Within DFT-PBEsol, BaNiZnBr<sub>6</sub> [P312] is found to have a formation energy of -1.21 eV/atom.
MgHfCuZn [F-43m] was studied in optPBE-vdW, where its formation energy equals -0.17 eV/atom.
CdGa4As4Te [R3m] was studied in optB88-vdW, where its formation energy equals -0.30 eV/atom.
Y<sub>2</sub>IrSi [Amm2] was studied in DFT-HSE06, where its formation energy equals -0.97 eV/atom.
Si5C2Ge3 [Cm] was studied in DFT-PBEsol, where its formation energy equals 0.16 eV/atom.
Nb<sub>3</sub>Mo<sub>3</sub>Al<sub>2</sub>C<sub>4</sub> [P3m1] was studied in DFT-HSE06 (remark: doubtful: it includes the strain energy of another functional's geometry), where its formation energy equals -0.30 eV/atom.
TaNb<sub>6</sub>VSe<sub>4</sub> [I4mm] was studied in r2SCAN+rVV10 (remark: doubtful: it includes the strain energy of another functional's geometry), where its formation energy equals -0.60 eV/atom.
Within DFT-HSE06, Ta<sub>2</sub>SiGe<sub>3</sub> [Cm] (remark: doubtful: it includes the strain energy of another functional's geometry) is found to have a formation energy of -0.27 eV/atom.
Within PET-OMAD-S (machine-learned potential), Sr<sub>2</sub>AuP [Fm-3m] is found to have a formation energy of -0.90 eV/atom.
InGaPSb [Cm] was studied in optB86b-vdW (remark: doubtful: it includes the strain energy of another functional's geometry), where its formation energy equals -0.14 eV/atom.
Within DFT-PBEsol, In<sub>4</sub>N<sub>3</sub>P [Pm] is found to have a formation energy of 0.04 eV/atom.
Lu<sub>2</sub>S<sub>2</sub>Te [P-3m1] was studied in DFT-PBEsol, where its formation energy equals -1.77 eV/atom.
Cs<sub>2</sub>KInCl<sub>6</sub> [R-3] was studied in vdW-DF3-opt1, where its formation energy equals -1.91 eV/atom.
Within DFT-HSE06, SrCaFe<sub>4</sub>Ge<sub>4</sub> [Cmmm] is found to have a formation energy of -0.28 eV/atom.
Cd<sub>6</sub>PtAg [Amm2] was studied in r2SCAN+D3(BJ), where its formation energy equals -0.15 eV/atom.
Within DFT-r2SCAN, Mg<sub>2</sub>SiO<sub>4</sub> [P-3m1] is found to have a formation energy of -3.01 eV/atom. When Mg2SiO4 (forsterite, Pnma) is measured, the formation enthalpy is -2174.4 kJ/mol (298 K, assessed for consistency with phase equilibria).
Li<sub>3</sub>PO<sub>4</sub> [P-3m1] was studied in DFT-r2SCAN (remark: doubtful: it includes the strain energy of another functional's geometry), where its formation energy equals -2.57 eV/atom. Experimentally, Li3PO4 (phase not stated) has a formation enthalpy of -2095.8 kJ/mol (298.15 K).
Within SevenNet-0 (machine-learned potential), HfGe [P63/mmc] (remark: doubtful: it relaxed to a cell whose proportions differ from the given one's by over 8%) is found to have a formation energy of -0.58 eV/atom.
Within PET-MAD-S 1.6+D3(BJ) (machine-learned potential), Na<sub>3</sub>LuI<sub>6</sub> [R3] is found to have a formation energy of -1.73 eV/atom.
Within DFT-PBEsol, Ir2Si3 [P-3m1] is found to have a formation energy of -0.51 eV/atom.
Within PET-MAD-S 1.6 (machine-learned potential), Hg<sub>5</sub>S<sub>3</sub>Se<sub>2</sub> [R3m] is found to have a formation energy of -0.23 eV/atom.
Within rMS-RPBEl, AlGa3SbAs3 [Pm] is found to have a formation energy of -0.31 eV/atom.
Within DFT-PBEsol, MgIn<sub>3</sub> [I4/mmm] is found to have a formation energy of -0.06 eV/atom.
K<sub>2</sub>RbYI<sub>6</sub> [R3] was studied in DFT-r2SCAN, where its formation energy equals -1.82 eV/atom.
Cr8Al3C [P422] was studied in rSCAN (remark: doubtful: it includes the strain energy of another functional's geometry), where its formation energy equals 0.46 eV/atom.
Hf<sub>2</sub>CrMn<sub>3</sub> [R-3m] was studied in DFT-r2SCAN (remark: doubtful), where its formation energy equals -0.16 eV/atom.
C15 TaV<sub>2</sub> [Fd-3m] was studied in DFT-r2SCAN, where its formation energy equals -0.12 eV/atom.
Within DFT-PBEsol, Ga<sub>2</sub>Sb<sub>2</sub>TeS<sub>3</sub>Se<sub>2</sub> [P1] is found to have a formation energy of -0.32 eV/atom.
CaGaN [P42/mmc] was studied in DFT-r2SCAN, where its formation energy equals -0.47 eV/atom.
K2AlH5 [P4/mmm] was studied in vdW-DF3-opt1, where its formation energy equals -0.32 eV/atom.
FrK<sub>2</sub>I<sub>2</sub>Cl [Cm] was studied in TM, where its formation energy equals -1.78 eV/atom.
BaLi<sub>2</sub>Se<sub>2</sub> [I4/mmm] was studied in WC, where its formation energy equals -1.56 eV/atom.